{"formula": "BaFe2C2", "sg": "I4/mmm", "case": "+1.5% biaxial strain in the (001) plane", "xc": "revTPSS", "computed band gap [eV]": 0.0}